clean (010) face of orthorhombic NiSi (Pnma, shortest axis b), Cl atom (bonded to Si of the surface) of reacted WOCl4 (split into Cl3OW (on Ni and Si) and Cl (on Si)), surface coverage 0.89 nm⁻² by r2SCAN+rVV10 (remark: the thin slab distorts; the surface is metastable, as it has a lower form; other products may be lower) → Cl–Si bond length to the surface 2.09 Å, height above the topmost non-hydrogen atom of the adsorbate-free surface 2.0 Å
a-Al₂O₃ (7.2 OH/nm²), Cl atom (bonded to Si; accepting 2 H bonds from O) of intact adsorbed SiH3Cl, surface coverage 0.90 nm⁻² by r2SCAN+rVV10 (remark: one small patch, and a learned potential made the glass; the surface is metastable, as it has a lower form; a bond of the surface opens) → bond distance R(Cl–Si) 2.33 Å, shortest H-bond length H···A (accepted from O) 2.14 Å, height above the topmost non-hydrogen atom of the adsorbate-free surface 0.3 Å
adsorbate-free Si(100) with buckled Si-Si dimers in a p(2×2) arrangement, Cl atom (bonded to Si of the surface) of reacted SiH3Cl (split into SiH3 (on Si) and Cl (on Si)), surface coverage 0.85 nm⁻² by r2SCAN+rVV10 (remark: other products may be lower) → Cl–Si bond length to the surface 2.08 Å, height above the topmost non-hydrogen atom of the adsorbate-free surface 1.6 Å
clean (0001) surface of β-Si₃N₄, Cl atom (bonded to Si of the surface) of reacted SiCl4 (split into Cl3Si (on N and Si) and Cl (on Si)), surface coverage 0.67 nm⁻² by r2SCAN+rVV10 (remark: the surface is metastable, as it has a lower form; other products may be lower) → Cl–Si bond length to the surface 2.02 Å, height above the topmost non-hydrogen atom of the adsorbate-free surface 1.4 Å
Mo(110) with one threefold-site O atom per two top-layer Mo atoms (2×1 periodicity), Cl atom (in Cl3Si; bonded to Si; one of 3 alike) of reacted SiCl4 (split into Cl3Si (on O) and Cl (on Mo)), surface coverage 0.89 nm⁻² by r2SCAN+rVV10 (remark: other products may be lower) → bond distance R(Cl–Si) 2.02 Å, height above the topmost non-hydrogen atom of the adsorbate-free surface 2.6 Å
pristine RuAl (110) facet, Cl atom (bonded to Si; one of 2 alike) of intact adsorbed SiCl2, surface coverage 1.00 nm⁻² by r2SCAN+rVV10 (remark: at best metastable, as a reacted form is lower) → bond distance R(Cl–Si) 2.10 Å, height above the topmost non-hydrogen atom of the adsorbate-free surface 3.2 Å
SiO₂(101) (α-cristobalite, single SiOH: 4.9 nm⁻²), Cl atom (in C2H6ClSi; bonded to Si; accepting 2 H bonds from O) of the adsorbed product of the step O-H* + SiMe3Cl → O-SiMe2Cl* + CH4, surface coverage 0.61 nm⁻² by r2SCAN+rVV10 (remark: the product may have lower forms) → bond distance R(Cl–Si) 2.11 Å, shortest H-bond length H···A (accepted from O) 2.42 Å, height above the topmost non-hydrogen atom of the adsorbate-free surface 2.0 Å
Ir(111)-(2×2) with 0.25 ML of O in fcc sites, Cl atom (bonded to Si, and to Ir of the surface) of intact adsorbed Si2Cl6, surface coverage 0.98 nm⁻² by r2SCAN+rVV10 (remark: at best metastable, as a reacted form is lower) → bond distance R(Cl–Si) 2.09 Å, Cl–Ir bond length to the surface 2.71 Å, height above the topmost non-hydrogen atom of the adsorbate-free surface 1.5 Å
adsorbate-free CoSi₂(111) cut to expose an intact Si-Co-Si sandwich layer, Cl atom (in Cl2Si; bonded to Si; one of 2 alike) of reacted SiHCl3 (split into Cl2Si (on Co and Si), H (on Si) and Cl (on Co and Si)), surface coverage 0.91 nm⁻² by r2SCAN+rVV10 (remark: other products may be lower) → bond distance R(Cl–Si) 2.06 Å, height above the topmost non-hydrogen atom of the adsorbate-free surface 2.9 Å